Calculations on Ag2BiGaS4 (I-4) (same cell size and shape as Ag2BiGaSe4) with EV93 yield a direction-averaged optical dielectric constant of 6.419, a mean long-wavelength refractive index of 2.534 and a birefringence Δn (n_e − n_o) of 0.082. With DFT (r2SCAN), we obtain for Cs2MgPbTe4 (I-42m) (remark: doubtful) a direction-averaged optical dielectric constant of 6.502 and a mean long-wavelength refractive index of 2.550. With AK13, we obtain for Ga4AlP2As3 (R3m) a direction-averaged optical dielectric constant of 8.867 and a mean long-wavelength refractive index of 2.978. With r²SCAN+D3(BJ)-ATM, we obtain for Zn2Sn3O8 (C2/m) a direction-averaged optical dielectric constant of 3.938 and a mean long-wavelength refractive index of 1.984. Calculations on Cs3RbCu2P2 (Pm) (-1.2% biaxial strain in the (100) plane) with DFT (r2SCAN) (remark: doubtful) yield a direction-averaged optical dielectric constant of 6.117 and a mean long-wavelength refractive index of 2.473. With DFT (r2SCAN), we obtain for Ca2PAt (R-3m) a direction-averaged optical dielectric constant of 5.749, a mean long-wavelength refractive index of 2.398 and a birefringence Δn (n_e − n_o) of -0.041. With r²SCAN+D4, we obtain for 3C-silicon carbide (F-43m) a direction-averaged optical dielectric constant of 6.504, a mean long-wavelength refractive index of 2.550 and a birefringence Δn (n_e − n_o) of 0.000. In the lab, it shows an electronic permittivity of 6.52 (3C, index squared extrapolated to zero photon energy, refractive index extrapolation) and a refractive index of 2.7 (3C, 300 K). In the lab, SiC (phase not stated) shows a size of the birefringence of 0.043 (visible). With DFT (PBEsol), we obtain for Cd3MgSe3Te (P3m1) (remark: doubtful) a direction-averaged optical dielectric constant of 7.166, an isotropic average of the lattice thermal conductivity tensor at 300 K of 4.780 W m-1 K-1, a κ_L perpendicular to c at 300 K of 5.131 W m-1 K-1, a lattice thermal conductivity parallel to c (300 K) of 4.079 W m-1 K-1, a directionally averaged lattice thermal conductivity at 300 K without isotope scattering of 4.878 W m-1 K-1 and a mean long-wavelength refractive index of 2.677. With DFT (r2SCAN), we obtain for BiTeF (P63mc) ((0001) in-plane biaxial strain of +1%) a direction-averaged optical dielectric constant of 8.162 and a mean long-wavelength refractive index of 2.857. With HLE16, we obtain for Cs2K2OI2 (I4/mmm) a direction-averaged optical dielectric constant of 2.399 and a mean long-wavelength refractive index of 1.549. With DFT (PBEsol), we obtain for Ca4As2ClBr (P2/m) (remark: doubtful) a direction-averaged optical dielectric constant of 6.173 and a mean long-wavelength refractive index of 2.485. Calculations on Sr2AuO2Br (R-3m) with PBEsol+D3(BJ) yield a direction-averaged optical dielectric constant of 3.937, a mean long-wavelength refractive index of 1.984 and a birefringence Δn (n_e − n_o) of 0.003. With DFT (r2SCAN), we obtain for Cs4Sr4P2BiAs (I4mm) a direction-averaged optical dielectric constant of 5.531 and a mean long-wavelength refractive index of 2.352. With DFT (PBEsol), we obtain for SrPbAlNbO6 (F-43m) a direction-averaged optical dielectric constant of 5.752, an isotropic average of the lattice thermal conductivity tensor at 300 K of 3.936 W m-1 K-1, a directionally averaged lattice thermal conductivity at 300 K without isotope scattering of 3.940 W m-1 K-1, a mean long-wavelength refractive index of 2.398 and a birefringence Δn (n_e − n_o) of 0.000. Calculations on Cs2K2H3Br (Pmmm) with DFT-LDA yield a direction-averaged optical dielectric constant of 3.042 and a mean long-wavelength refractive index of 1.744. With DFT (PBEsol), we obtain for Ca3Zn3Bi2SbH3 (R3) (remark: doubtful) a direction-averaged optical dielectric constant of 14.36 and a mean long-wavelength refractive index of 3.790. Calculations on Ca4TaNbN6 (C2) with DFT (PBEsol) (remark: doubtful) yield a direction-averaged optical dielectric constant of 9.955 and a mean long-wavelength refractive index of 3.155. Calculations on SrZn2F6 (P-31m) (+2% uniaxial strain along [1-100], other dimensions held) with r²SCAN+D3(BJ)-ATM yield a direction-averaged optical dielectric constant of 2.173 and a mean long-wavelength refractive index of 1.474. Calculations on BeMg2ZnTe4 (P-42m) with DFT (r2SCAN) yield a direction-averaged optical dielectric constant of 6.102, a mean long-wavelength refractive index of 2.470 and a birefringence Δn (n_e − n_o) of -0.028. Calculations on Li4CuNBrCl (Imm2) ((010) in-plane biaxial strain of -0.5%) with r²SCAN+D4 yield a direction-averaged optical dielectric constant of 4.109 and a mean long-wavelength refractive index of 2.027. Calculations on SrAl2Ge2O8 (P-3) with DFT (r2SCAN) yield a direction-averaged optical dielectric constant of 2.632, a mean long-wavelength refractive index of 1.622 and a birefringence Δn (n_e − n_o) of 0.001. Calculations on cadmium sulfide (P63mc) (pressure: 10 GPa) with r²SCAN+D3(BJ) yield a direction-averaged optical dielectric constant of 5.463 and a mean long-wavelength refractive index of 2.337. Experiment gives CdS (wurtzite, P63mc) at ambient pressure an electronic permittivity of 5.2 (averaged) and a refractive index of 2.529. Calculations on Cs2CaI4 (I4/mmm) with DFT (r2SCAN) yield a direction-averaged optical dielectric constant of 2.936, a mean long-wavelength refractive index of 1.713 and a birefringence Δn (n_e − n_o) of -0.009. Calculations on Ga2AlNP2 (I-4m2) with DFT (PBEsol) (remark: doubtful) yield a direction-averaged optical dielectric constant of 10.08 and a mean long-wavelength refractive index of 3.176. With DFT (r2SCAN), we obtain for FrLiHgTe2 (I-4m2) (remark: doubtful) a direction-averaged optical dielectric constant of 6.697 and a mean long-wavelength refractive index of 2.588. Calculations on Sc2SiGeO7 (Cm) ((001) in-plane biaxial strain of -2.25%) with r²SCAN+D3(BJ)-ATM yield a direction-averaged optical dielectric constant of 3.460 and a mean long-wavelength refractive index of 1.860. Calculations on Ga3InN4 (R3m) with DFT (PBEsol) (remark: doubtful) yield a direction-averaged optical dielectric constant of 7.171 and a mean long-wavelength refractive index of 2.678. Calculations on SrIn2SnO6 (R-3) with DFT (PBEsol) yield a direction-averaged optical dielectric constant of 3.747, a mean long-wavelength refractive index of 1.936 and a birefringence Δn (n_e − n_o) of -0.250. Calculations on BeAg2I2Br2 (Fmm2) with DFT-LDA yield a direction-averaged optical dielectric constant of 4.304 and a mean long-wavelength refractive index of 2.075. Calculations on Cs5RbAu2Br4 (C2) with DFT (r2SCAN) yield a direction-averaged optical dielectric constant of 2.792 and a mean long-wavelength refractive index of 1.671. Calculations on Cs4KClI4 (Immm) with DFT (PBEsol) yield a direction-averaged optical dielectric constant of 2.808 and a mean long-wavelength refractive index of 1.676. With GAM, we obtain for NaIrSe2 (P-3m1) (remark: doubtful) a direction-averaged optical dielectric constant of 11.56 and a mean long-wavelength refractive index of 3.400.